DFT results

| Formula | System | Functional | Remark | Parent-crystal energy referenced to the bulk P42/mnm rutile phase [meV per cation] |
|---|---|---|---|---|
| a free-standing (100) film of 3 cation layers cut from anatase (I41/amd) TiO2 | bare | r2SCAN on r2SCAN+rVV10 geometries | not checked against measurements; these methods wrongly put other TiO2 phases below rutile | -42.5 |
| unsupported (001) nanosheet of 2 cation layers taken from the Pbcn polymorph of GeO2 (isostructural with α-PbO2) | hkl relative to a 4.3 Å × 5.3 Å × 4.8 Å cell, unpassivated | r2SCAN+rVV10 | not checked against measurements | 99.7 |